Simulation summary

HSE06 ΔSCF on r²SCAN+rVV10 geometries run on β-Si₃N₄ (0001) facet functionalized with NH₂ at 6.0/nm² and NH at 6.0/nm², Cl atom (bonded to Si; one of 2 alike) of intact adsorbed SiCl4, adsorption density 0.67 nm⁻² (remark: not checked against measurements) finished: core-level Cl 2p3/2 binding-energy shift (relative to Cl bonded to Si in gaseous SiCl4) = -3.13 eV
r²SCAN ΔSCF on r²SCAN+rVV10 geometries run on clean (0001) surface of ruthenium, Cl atom (bonded to 3 Ru of the surface) of the adsorbed product of the step BCl3 → BCl2* + Cl*, adsorption density 0.99 nm⁻² (remark: not checked against measurements; the product may have lower forms) finished: core-level Cl 2p3/2 binding-energy shift (relative to Cl bonded to B in gaseous BCl3, after adding the adsorbate-free surface's work function) = -2.84 eV, initial-state part of the Cl 2p3/2 shift (relative to Cl bonded to B in gaseous BCl3, after adding the adsorbate-free surface's work function) = 0.77 eV, final-state (screening) part of the Cl 2p3/2 shift (relative to Cl bonded to B in gaseous BCl3, after adding the adsorbate-free surface's work function) = -3.61 eV
r²SCAN ΔSCF on r²SCAN+rVV10 geometries run on clean monoclinic HfO₂(001) slab, Cl atom (bonded to 2 Hf of the surface) of reacted BCl3 (split into BCl2 (on Hf and O) and Cl (on Hf)), adsorption density 0.95 nm⁻² (remark: not checked against measurements; the surface is metastable, as it has a lower form; other products may be lower) finished: core-level Cl 2p3/2 binding-energy shift (relative to Cl bonded to B in gaseous BCl3) = -2.69 eV, initial-state part of the Cl 2p3/2 shift (relative to Cl bonded to B in gaseous BCl3) = -1.01 eV, final-state (screening) part of the Cl 2p3/2 shift (relative to Cl bonded to B in gaseous BCl3) = -1.68 eV
r²SCAN ΔSCF on r²SCAN+rVV10 geometries run on clean amorphous InGaZnO₄ surface, Cl atom (bonded to Ti, and to Zn of the surface) of intact adsorbed TiCl4, adsorption density 0.86 nm⁻² (remark: not checked against measurements; one small patch, and a learned potential made the glass) finished: core-level Cl 2p3/2 binding-energy shift (relative to Cl bonded to Ti in gaseous TiCl4) = -1.32 eV, initial-state part of the Cl 2p3/2 shift (relative to Cl bonded to Ti in gaseous TiCl4) = -0.16 eV, final-state (screening) part of the Cl 2p3/2 shift (relative to Cl bonded to Ti in gaseous TiCl4) = -1.16 eV
r²SCAN ΔSCF on r²SCAN+rVV10 geometries run on Ir(111)-(2×2)-O (θ = 1/4, fcc sites), Cl atom (bonded to Hf; one of 2 alike) of intact adsorbed HfCl4, adsorption density 0.98 nm⁻² (remark: not checked against measurements) finished: core-level Cl 2p3/2 binding-energy shift (relative to Cl bonded to Hf in gaseous HfCl4, after adding the adsorbate-free surface's work function) = -2.46 eV, initial-state part of the Cl 2p3/2 shift (relative to Cl bonded to Hf in gaseous HfCl4, after adding the adsorbate-free surface's work function) = -0.48 eV, final-state (screening) part of the Cl 2p3/2 shift (relative to Cl bonded to Hf in gaseous HfCl4, after adding the adsorbate-free surface's work function) = -1.98 eV
PBEsol ΔSCF on r²SCAN+rVV10 geometries run on clean C54-TiSi₂(001), Cl atom (bonded to Ti of the surface) of reacted SiCl4 (split into Cl3Si (on Si and Ti) and Cl (on Ti)), adsorption density 0.64 nm⁻² (remark: not checked against measurements; the thin slab distorts; the surface is metastable, as it has a lower form; other products may be lower) finished: core-level Cl 2p3/2 binding-energy shift (relative to Cl bonded to Si in gaseous SiCl4, after adding the adsorbate-free surface's work function) = -4.72 eV
RPBE ΔSCF on r²SCAN+rVV10 geometries run on bare NiSi(010), in the setting Pnma, whose b is the shortest axis, Cl atom (in CH3Cl2Si; bonded to Si, and to Ni of the surface) of reacted SiMeCl3 (split into CH3Cl2Si (on Ni and Si) and Cl (on Si)), coverage 0.89 per nm² (remark: not checked against measurements; the thin slab distorts; the surface is metastable, as it has a lower form; other products may be lower) finished: core-level Cl 2p3/2 binding-energy shift (relative to Cl bonded to Si in gaseous SiMeCl3, after adding the adsorbate-free surface's work function) = -2.12 eV
r²SCAN ΔSCF on r²SCAN+rVV10 geometries run on hydroxylated α-Al₂O₃(0001) (15.3 bridging OH/nm²), Cl atom (bonded to Al; accepting 2 H bonds from O) of intact adsorbed AlCl, adsorption density 0.73 nm⁻² (remark: not checked against measurements; partly dissociated, with a bond stretched by over 18%) finished: core-level Cl 2p3/2 binding-energy shift (relative to Cl bonded to Al in gaseous aluminium monochloride) = -3.86 eV, initial-state part of the Cl 2p3/2 shift (relative to Cl bonded to Al in gaseous aluminium monochloride) = -2.53 eV, final-state (screening) part of the Cl 2p3/2 shift (relative to Cl bonded to Al in gaseous aluminium monochloride) = -1.33 eV